crystal & space group & system & functional & cleaving energy [J m⁻²] \\
\hline
HfSSe & P3m1 & sheet, 2 layers & PBE+D3(BJ) & 0.43 \\
Ge4SSeTe2 & Pm & sheet, 2 layers & rev-vdW-DF2 & 0.52 \\